gaseous Ta(CF3)Cl4, name: tetrachloro(trifluoromethyl)tantalum by ωB97M-V without VV10//ωB97X-D3(BJ) → net dipole moment 2.00 D
gaseous SiH(NMe2)3 by PBE0-D3(BJ) → permanent electric dipole moment 0.65 D, HOMO energy, E_HOMO -5.84 eV, calculated HOMO–LUMO gap 5.58 eV, ZPVE 676.4 kJ/mol, standard-state entropy at 298 K 493 J/(mol K), harmonic wavenumber of the most intense infrared absorption 2979 cm^-1
pair of neutral N and Rh atoms in vacuum, lowest state found, a positive value means Rh is the positive end of the dipole by scalar-relativistic r²SCAN → electric dipole moment at an internuclear distance of 1 Å -3.64 D, electric dipole moment at an internuclear distance of 1.1 Å -2.74 D, electric dipole moment at an internuclear distance of 1.2 Å -1.80 D, electric dipole moment at an internuclear distance of 1.3 Å -0.86 D, electric dipole moment at an internuclear distance of 1.4 Å 0.99 D, electric dipole moment at an internuclear distance of 1.5 Å 1.63 D
pair of neutral Na and Cr atoms in vacuum, lowest state found, a positive value means Cr is the positive end of the dipole by scalar-relativistic r²SCAN → electric dipole moment at an internuclear distance of 0.45 Å 3.06 D, electric dipole moment at an internuclear distance of 0.5 Å 2.81 D, electric dipole moment at an internuclear distance of 0.6 Å 1.96 D, electric dipole moment at an internuclear distance of 0.7 Å 0.77 D, electric dipole moment at an internuclear distance of 0.8 Å -0.26 D, electric dipole moment at an internuclear distance of 0.9 Å -1.40 D
pair of neutral Li and Kr atoms in vacuum, lowest state found, a positive value means Kr is the positive end of the dipole by scalar-relativistic r²SCAN → electric dipole moment at an internuclear distance of 0.35 Å 0.58 D, electric dipole moment at an internuclear distance of 0.4 Å -0.15 D, electric dipole moment at an internuclear distance of 0.45 Å -0.52 D, electric dipole moment at an internuclear distance of 0.5 Å -0.35 D, electric dipole moment at an internuclear distance of 0.6 Å 0.66 D, electric dipole moment at an internuclear distance of 0.7 Å 1.77 D
gaseous CH3CH2SSiH2OSiH2OH by ωB97X-D3(BJ) → net dipole moment 2.66 D
gaseous MgFCl by PBE0-D3(BJ) → permanent electric dipole moment 0.07 D, HOMO energy, E_HOMO -9.04 eV, calculated HOMO–LUMO gap 7.25 eV, ZPVE 8.8 kJ/mol, standard-state entropy at 298 K 265 J/(mol K), harmonic wavenumber of the most intense infrared absorption 136 cm^-1
gaseous MoCl5(OH) by PBE0-D3(BJ) → permanent electric dipole moment 1.55 D, HOMO energy, E_HOMO -8.88 eV, calculated HOMO–LUMO gap 3.25 eV, ZPVE 53.6 kJ/mol, standard-state entropy at 298 K 434 J/(mol K), harmonic wavenumber of the most intense infrared absorption 656 cm^-1
pair of neutral F and Kr atoms in vacuum, lowest state found, a positive value means Kr is the positive end of the dipole by scalar-relativistic r²SCAN → electric dipole moment at an internuclear distance of 1.6 Å 0.93 D, electric dipole moment at an internuclear distance of 1.8 Å 1.74 D, electric dipole moment at an internuclear distance of 2 Å 1.98 D, electric dipole moment at an internuclear distance of 2.2 Å 1.86 D, electric dipole moment at an internuclear distance of 2.4 Å 1.61 D
pair of neutral Co and Te atoms in vacuum, lowest state found, a positive value means Te is the positive end of the dipole by scalar-relativistic r²SCAN → electric dipole moment at an internuclear distance of 0.3 Å -0.06 D, electric dipole moment at an internuclear distance of 0.35 Å 1.28 D, electric dipole moment at an internuclear distance of 0.4 Å 0.70 D, electric dipole moment at an internuclear distance of 0.45 Å -0.96 D, electric dipole moment at an internuclear distance of 0.5 Å -0.65 D, electric dipole moment at an internuclear distance of 0.6 Å -1.07 D
an isolated pair of neutral H and V atoms, lowest electronic state found, positive if the V end is positive by scalar-relativistic r²SCAN → electric dipole moment at an internuclear distance of 0.05 Å 0.35 D, electric dipole moment at an internuclear distance of 0.07 Å 0.47 D, electric dipole moment at an internuclear distance of 0.1 Å 0.47 D, electric dipole moment at an internuclear distance of 0.125 Å 0.39 D, electric dipole moment at an internuclear distance of 0.15 Å 0.31 D, electric dipole moment at an internuclear distance of 0.2 Å 0.09 D
gaseous ZrEtCl2, name: dichloro(ethyl)zirconium by ωB97M-V without VV10//ωB97X-D3(BJ) → net dipole moment 3.36 D
gaseous SiCl3(dmae), name: trichloro(2-dimethylaminoethoxy)silane by ωB97M-V without VV10//ωB97X-D3(BJ) → net dipole moment 3.73 D
gaseous WFCl2, name: dichlorofluorotungsten by ωB97M-V without VV10//ωB97X-D3(BJ) → net dipole moment 0.12 D
gaseous AgCl(N2), name: chloro(dinitrogen)silver by ωB97M-V without VV10//ωB97X-D3(BJ) → net dipole moment 6.85 D
gaseous GaMe2Br by PBE0-D3(BJ) → permanent electric dipole moment 2.93 D, HOMO energy, E_HOMO -7.56 eV, calculated HOMO–LUMO gap 6.58 eV, ZPVE 190.2 kJ/mol, standard-state entropy at 298 K 367 J/(mol K), harmonic wavenumber of the most intense infrared absorption 785 cm^-1
gaseous MoO2(NHSiH2NHSiH2Br)Br by ωB97X-D3(BJ) → net dipole moment 3.38 D
gaseous SiCl3(OSiH3), name: trichloro(siloxy)silane by ωB97M-V without VV10//ωB97X-D3(BJ) → net dipole moment 1.38 D
gaseous ZnEt(OEt), name: ethoxo(ethyl)zinc by ωB97M-V without VV10//ωB97X-D3(BJ) → net dipole moment 1.56 D
gaseous Hf(CH2SiMe3)Cl3 by PBE0-D3(BJ) → permanent electric dipole moment 1.90 D, HOMO energy, E_HOMO -8.00 eV, calculated HOMO–LUMO gap 6.40 eV, ZPVE 367.1 kJ/mol, standard-state entropy at 298 K 542 J/(mol K), harmonic wavenumber of the most intense infrared absorption 927 cm^-1
pair of neutral Ta and Re atoms in vacuum, lowest state found, a positive value means Re is the positive end of the dipole by scalar-relativistic r²SCAN → electric dipole moment at an internuclear distance of 1.6 Å -0.91 D, electric dipole moment at an internuclear distance of 1.8 Å -1.11 D, electric dipole moment at an internuclear distance of 2 Å -1.38 D
gaseous Fe(CO)4(NH3) by PBE0-D3(BJ) → permanent electric dipole moment 5.16 D, HOMO energy, E_HOMO -6.35 eV, calculated HOMO–LUMO gap 4.77 eV, ZPVE 194.9 kJ/mol, standard-state entropy at 298 K 433 J/(mol K), harmonic wavenumber of the most intense infrared absorption 2055 cm^-1
gaseous AlH2Me by PBE0-D3(BJ) → permanent electric dipole moment 0.75 D, HOMO energy, E_HOMO -8.09 eV, calculated HOMO–LUMO gap 6.76 eV, ZPVE 125.3 kJ/mol, standard-state entropy at 298 K 263 J/(mol K), harmonic wavenumber of the most intense infrared absorption 1903 cm^-1
gaseous Ge(NH2)4 by PBE0-D3(BJ) → permanent electric dipole moment 0.00 D, HOMO energy, E_HOMO -6.97 eV, calculated HOMO–LUMO gap 6.47 eV, ZPVE 275.3 kJ/mol, standard-state entropy at 298 K 356 J/(mol K), harmonic wavenumber of the most intense infrared absorption 542 cm^-1